Calculated properties

| crystal | space group | theory | result | lab value |
|---|---|---|---|---|
| Sn$_4$Co | Ccce | r²SCAN | density 7.92 g/cm³; energy above competing phases 87 meV/atom; cohesive energy 3.47 eV/atom; states at Fermi level 0.38 per eV per atom | - |
| GaMnZnCuO$_4$ | I$\bar{4}$ | r²SCAN+U | density 5.43 g/cm³ | - |
| ZrFe$_2$Ag$_2$O$_5$ | P1 | r²SCAN+U | density 6.50 g/cm³; energy above competing phases 102 meV/atom; states at Fermi level 0.11 per eV per atom | - |
| Cr2SnBi4 | P4/mbm | r²SCAN+rVV10 | density 9.78 g/cm³; energy above competing phases 137 meV/atom; cohesive energy 2.88 eV/atom; states at Fermi level 0.51 per eV per atom | - |
| Cr2VO5 | Cm | r²SCAN+U | density 4.47 g/cm³; energy above competing phases 231 meV/atom | - |
| La$_2$Ge$_2$VN$_5$ | P2$_1$2$_1$2$_1$ | r²SCAN | density 5.71 g/cm³; energy above competing phases 72 meV/atom; cohesive energy 5.44 eV/atom | - |
| Fe2P-type Mn2P | P-62m | r²SCAN+rVV10 | density 6.36 g/cm³; cohesive energy 4.06 eV/atom; states at Fermi level 0.515 per eV per atom | density = 6.32 g/cm³ (Fe2P type) |
| KLiHgGe | P21/m | r²SCAN | density 4.28 g/cm³; energy above competing phases 135 meV/atom; cohesive energy 1.90 eV/atom | - |